DFT results

SrLaGa2 (P-1), Cd incorporated on the Ga sublattice (8-fold site), substitution level 1/16 by PBEsol => average DOS within approximately ±0.4 eV of the Fermi level 0.834 states/eV per atom
PdNiGe (P-62m) by r2SCAN+rVV10 => average DOS within approximately ±0.2 eV of the Fermi level 0.280 states/eV per atom
zircon-type gadolinium vanadate by HSE06 => calculated maximum bandgap in the neighbourhood of the Fermi energy 4.458 eV, calculated E_gap (HOMO-LUMO) 4.458 eV, maximum local spin moment 6.941 μB
TiCoSi (P-62m), Hf incorporated on the Ti sublattice, substitution level 1/9 by r2SCAN => substitution energy E_sub 0.11 eV
La2Fe3 (10-10) surface (P-3m1), 3.5 Å thin film by PBEsol+SOC => magnetization M 1.01 μB per atom
Rb2RuI6 (111) surface (Fm-3m), 6.4 Å thin film by HISS => valence band maximum below the vacuum level 6.44 eV
stannite-type Cu2HgSiTe4, Au incorporated on the Cu sublattice, substitution level 1/8 by PBEsol => substitution energy E_sub 0.28 eV
Ga3Al2As3Sb2 (Cm) by PBEsol (remark: without LO-TO splitting) => highest phonon wavenumber at q = 0 (without LO–TO splitting) 340 cm^-1
MgCdS2 (R3m), (11-20) surface, 8.1 Å film by HISS => electron affinity (EA) 3.40 eV
cubic hafnium(IV) nitride, Ba incorporated on the Hf sublattice, substitution level 1/12 by r2SCAN (remark: doubtful) => substitution energy E_sub 6.18 eV
Sc2ZrAl5 (100) surface (I4/mmm), 8.2 Å thin film by HSE06 (remark: doubtful: it includes the strain energy of another functional's geometry) => surface formation energy 1.40 J/m2
GaAl4B3P8 (Cm), neutral P vacancy (site 5 of 6), 32-atom cell by PBEsol (remark: doubtful) => net spin magnetisation per cell 0.157 μB, maximum local spin moment 0.033 μB